First-principles data

## InGaAl2Se6 (space group R3)
PBEsol results
remark: doubtful: the gap is so narrow that the bands may be inverted
average electron effective mass: 0.05 mₑ